Al7 Y3 Zn4 in C2/m, #12 by HSE06 hybrid DFT -> density of states within about 0.4 eV of the Fermi energy 0.301 states/eV per atom
In3Se4, neutral Se vacancy (6-fold site) in a sheet, 28-atom cell by HSE06 hybrid DFT -> density of states within about 0.4 eV of the Fermi energy 0.116 states/eV per atom
Ge5 N1 Si2 Sn4 in Amm2, #38, far pair by r²SCAN+SOC -> density of states within about 0.4 eV of the Fermi energy 0.142 states/eV per atom
Hf1 Nb1 O8 Ti2 in Pmm2, #25, substitutional P impurity at the O site (PO) (site 8 of 8), 1 in 16 by HSE06 hybrid DFT -> density of states within about 0.4 eV of the Fermi energy 0.131 states/eV per atom
gamma-CuTi-type TiAg, substitutional Sn impurity at the Ti site (SnTi), 1 in 16 by r²SCAN+D3(BJ)-ATM -> density of states within about 0.4 eV of the Fermi energy 0.518 states/eV per atom
Nb3 Ni1 in Pm-3n, #223 by DFT (PBEsol) -> density of states within about 0.4 eV of the Fermi energy 1.129 states/eV per atom, Hill shear modulus 84.69 GPa, E_VRH 222.3 GPa, single-crystal elastic constant C11 373.5 GPa, single-crystal elastic constant C12 109.5 GPa, single-crystal elastic constant C44 62.46 GPa
In1 Ni8 Sc3 in R3m, #160, neutral Ni on the Sc site (NiSc) (next to 12 Ni and 4 Sc), 36-atom cell by r²SCAN+rVV10 (remark: doubtful: the average over energy may be far from the value at the Fermi level itself, and can even change the other way) -> density of states within about 0.4 eV of the Fermi energy 0.811 states/eV per atom
Heusler Co2MnGa in Fm-3m, #225, substitutional Sb impurity at the Mn site (SbMn), 1 in 8 by DFT (PBEsol) -> density of states within about 0.4 eV of the Fermi energy 0.631 states/eV per atom, spin polarization near E_F 57.10 %, total magnetic moment per cell 30.52 μB, largest single-site spin moment (m_max) 2.763 μB
ZrZnInAl in Pmmm, Co substituting for Zn, 1 in 8 by DFT-LDA -> density of states within about 0.4 eV of the Fermi energy 0.364 states/eV per atom, spin polarization near E_F -13.00 %, total magnetic moment per cell 0.993 μB, largest single-site spin moment (m_max) 0.949 μB
Nb3 Te4 in P63/m, #176, substitutional Mo impurity at the Nb site (MoNb), 1 in 12 by BEEF-vdW -> density of states within about 0.4 eV of the Fermi energy 0.447 states/eV per atom
Bi1 Se6 Sn5 in C2/m, #12 by HSE06 hybrid DFT -> density of states within about 0.4 eV of the Fermi energy 0.254 states/eV per atom
Al2 As1 Ga2 N3 in P1, #1 by DFT (PBEsol) -> density of states within about 0.4 eV of the Fermi energy 0.062 states/eV per atom
Au2 Sn1 Ti1 in P4/mmm, #123, neutral Sn vacancy (VSn), 32-atom cell by OFR2 -> density of states within about 0.4 eV of the Fermi energy 0.827 states/eV per atom
C5 Mo2 Si2 Ti1 in P3m1, #156, substitutional Ga impurity at the Si site (GaSi) (site 1 of 2), 1 in 8 by DFT (PBEsol) (remark: doubtful: the cell isn't fully relaxed) -> density of states within about 0.4 eV of the Fermi energy 0.489 states/eV per atom
Ga3 La1 Rh1 in I4mm, #107, neutral Rh on the Ga site (RhGa) (5-fold site), 25-atom cell by r²SCAN+D3(BJ)-ATM -> density of states within about 0.4 eV of the Fermi energy 0.539 states/eV per atom
In3 Rh2 Sc3 in P-62m, #189, substitutional Al impurity at the In site (AlIn), 1 in 9 by r2SCAN meta-GGA -> density of states within about 0.4 eV of the Fermi energy 0.590 states/eV per atom